First-principles data

regular silicon–oxygen bond near the interface of amorphous SiO2 on β-Ga2O3(-201), 1.7 Å into the amorphous SiO2 from interface 1, total charge 0, reaction: Si-O + HF → Si-F + H-O; r²SCAN+rVV10 (remark: one path at one site in one model; the bonds that change differ from those named; an end point may not be fully relaxed; the top is that of the reactants' approach, before the bond breaks; the reactants have a lower arrangement; not checked against measurements); energy barrier from the initial state to the transition state 0.82 eV
V_O defect in the interface region of a-HfO2 on a-SiO2, interface model 2, 5.3 Å into the amorphous SiO2 from interface 1, total charge 0, reaction: Si-Si + H2 → Si-H + H-Si; r²SCAN+rVV10 (remark: one path at one site in one model; not checked against measurements); energy barrier from the initial state to the transition state 1.81 eV; activation energy of the reverse reaction 2.96 eV; reaction energy ΔEr (EFS − EIS) -1.16 eV
a regular Si-N bond near the interface of nitrided SiO2 on Si0.75Ge0.25(110) strained to Si, 0.2 Å into the amorphous SiO2 from interface 1, total charge 0, reaction: Si-N + H2 → Si-H + H-N; r2SCAN (remark: one path at one site in one model; may include a change elsewhere in the stack; not checked against measurements); energy barrier from the initial state to the transition state 1.01 eV; activation energy of the reverse reaction 1.85 eV; reaction energy ΔEr (EFS − EIS) -0.83 eV
silicon dangling bond back-bonded to three silicon atoms near the interface of HfSiO4 with Si(001), 0.6 Å into the Si from interface 1, the upper (001) face of Si against HfSiO4, total charge 0, reaction: Si-H + HF → Si-F + H2; HISS (remark: one path at one site in one model; not checked against measurements); energy barrier from the initial state to the transition state 1.54 eV; activation energy of the reverse reaction 1.80 eV; reaction energy ΔEr (EFS − EIS) -0.26 eV
missing O atom near the interface of a HfO2 film on Si(001), 6.5 Å into the amorphous HfO2 from interface 1, the upper (001) face of Si against HfO2, total charge +2, reaction: H in the O vacancy + H on a nearby anion → the vacancy + H2; HSE06 (remark: one path at one site in one model; the H2 is bound to the site; a doubtful saddle; no saddle lies above both ends; not checked against measurements); energy barrier from the initial state to the transition state 1.10 eV
Si•(O₂Si) dangling bond near the Si(111)/SiO2 boundary, 1.4 Å into the amorphous SiO2 from interface 1, total charge 0, reaction: Si-H → bare Si + H in a nearby bond; RPBE (remark: one path at one site in one model; the same calculation in HSE06 missed its lab check); energy barrier from the initial state to the transition state 3.19 eV
near-interface Ga dangling bond backed by three N, SiO2 on the polar faces of GaN, 0.7 Å into the GaN from interface 1, the Ga face, (0001), of GaN against SiO2, total charge 0, reaction: among the atoms of Ga-H + H′2, a step that breaks Ga-O, Ga-H and H-H and forms Ga-H and H-H; RPBE (remark: one path at one site in one model; a more direct path may be much lower; not checked against measurements); energy barrier from the initial state to the transition state 0.90 eV
dangling bond of C3≡Si• type near the SiO2/4H-SiC(11-20) interface, 0.8 Å into the 4H-SiC from interface 1, total charge 0, reaction: Si-H + H2O → Si-OH + H2; RPBE (remark: one path at one site in one model; more than one step, with one saddle converged; the reactants have a lower arrangement; not checked against measurements); energy barrier from the initial state to the transition state 1.49 eV
regular La–O bond near the interface between amorphous SiO2 and amorphous La2O3 on top of it, 0.1 Å into the amorphous SiO2 from interface 1, total charge 0, reaction: La-O + H2O → La-OH + H-O; HISS (remark: one path at one site in one model; the bonds that change differ from those named; not checked against measurements); energy barrier from the initial state to the transition state 2.89 eV; activation energy of the reverse reaction 0.20 eV; reaction energy ΔEr (EFS − EIS) 2.69 eV